Calculated properties

r2SCAN meta-GGA run on NaLiMg2Zn2Al2Te8 (P-4) finished: bulk modulus = 37 GPa
r2SCAN meta-GGA run on ZrAl4C4 (P-3m1) finished: formation energy = -0.40 eV/atom
r2SCAN meta-GGA run on (0001) Zn6Al10B surface (R-3m) finished: adsorption energy of H by r2SCAN = 0.25 eV, adsorption energy of N by r2SCAN = 0.05 eV, adsorption energy of H less that of N by r2SCAN = 0.20 eV
r2SCAN meta-GGA run on ErCoSi (Pnma) finished: volume = 16.2 Å³/atom